Computed values

1. Ca3Zn8Al (R3m): r2SCAN shortest Zn–Zn distance 2.65 Å, nearest-neighbour Zn–Al distance 2.98 Å, nearest-neighbour Ca–Zn distance 3.08 Å
2. trigonal YFePoO$_6$ (#163): r²SCAN+U nearest-neighbour Fe–O distance 2.03 Å, nearest-neighbour Po–O distance 2.04 Å, nearest-neighbour Y–O distance 2.31 Å
3. NiPt2Se6 (C2/m): r²SCAN+rVV10 nearest-neighbour Ni–Se distance 2.39 Å, nearest-neighbour Pt–Se distance 2.49 Å
4. orthorhombic Ir$_{11}$Zn$_6$B$_5$ (#25): r2SCAN nearest-neighbour Ir–B distance 2.09 Å, shortest Zn–Zn distance 2.51 Å, nearest-neighbour Ir–Zn distance 2.61 Å, nearest-neighbour Zn–B distance 2.61 Å
5. rhombohedral K$_2$BrCl (#166): r²SCAN+rVV10 nearest-neighbour K–Cl distance 3.14 Å, nearest-neighbour K–Br distance 3.25 Å
6. orthorhombic MgAg$_2$ (#63): r2SCAN nearest-neighbour Mg–Ag distance 2.84 Å, shortest Ag–Ag distance 2.86 Å
7. monoclinic Cs$_3$MoBr$_7$ (#8): r²SCAN+U+rVV10 nearest-neighbour Mo–Br distance 2.54 Å, nearest-neighbour Cs–Br distance 3.52 Å
8. monoclinic Ce$_2$Ti$_2$SiO$_9$ (#12): r²SCAN+U nearest-neighbour Si–O distance 1.59 Å, nearest-neighbour Ti–O distance 1.88 Å, nearest-neighbour Ce–O distance 2.24 Å
9. MgScHf2N4 (Imma): r2SCAN nearest-neighbour Hf–N distance 2.22 Å, nearest-neighbour Sc–N distance 2.26 Å, nearest-neighbour Mg–N distance 2.27 Å
10. HgIrBr6 (C2/m): r²SCAN+rVV10 nearest-neighbour Ir–Br distance 2.45 Å, nearest-neighbour Hg–Br distance 2.72 Å
11. orthorhombic RbAg$_2$CuSe$_2$ (#58): r²SCAN+rVV10 nearest-neighbour Cu–Se distance 2.27 Å, nearest-neighbour Ag–Se distance 2.64 Å, nearest-neighbour Rb–Se distance 3.39 Å
12. orthorhombic Ca$_2$Ir$_3$Ge$_4$ (#64): r2SCAN nearest-neighbour Ir–Ge distance 2.47 Å, nearest-neighbour Ca–Ge distance 3.01 Å